Calculated properties

Formula  Space group  Theory  Remark  Result
C$_{14}$H$_4$Se$_{12}$  P$\bar{1}$, #2  HSE06+D3(BJ)  -  computed smallest direct gap 1.787 eV; hole mass (harmonic mean over directions) 1.278 m_e
C$_2$H$_4$N$_2$O$_2$  P2$_1$/c, #14  vdW-DF-cx  -  hole mass (harmonic mean over directions) 2.815 m_e
Mn3Ga  Fm-3m  DFT-PBEsol  not the ground state  volume 11 Å³/atom
yttrium germanide Y$_5$Ge$_3$  P6$_3$/mcm, #193  PET-OMat-S (machine-learned potential)  -  volume 25 Å³/atom